* ZnMgKBO$_3$Cl$_2$ (R3, rhombohedral): SCAN (remark: doubtful: it includes the strain energy of another functional's geometry) mixing energy relative to KZn$_2$BO$_3$Cl$_2$ and KMg$_2$BO$_3$Cl$_2$ in the R32 structure -1.638 meV/atom
* Lu$_3$CdN (Pm-3m, cubic): GGA-PBEsol bulk elastic modulus 99 GPa
* NiSi$_2$ (nickel disilicide) (Fm-3m, cubic), +1% biaxial strain in the (001) plane: WC density of states N(E) averaged over approximately E$_F$ ± 0.2 eV 0.297 states/eV per atom, average electron speed at the Fermi level 6.588 10⁵ m/s
* SrPdF6 (Fm-3m), +3% biaxial strain in the (001) plane: r²SCAN strain energy E$_s$ 13.59 meV/atom, ⟨σ$_∥$⟩ (tension positive) 3.268 GPa